With DFT (r2SCAN), we obtain for Rh5IrPt2 (I4/mmm) a ρ × λ (worst axis) of 6.05 ×10⁻¹⁶ Ω m².
Calculations on hexagonal Al3Ge2La3Rh (P-62m, #189) with DFT (r2SCAN) yield a ρ × λ (worst axis) of 46.4 ×10⁻¹⁶ Ω m².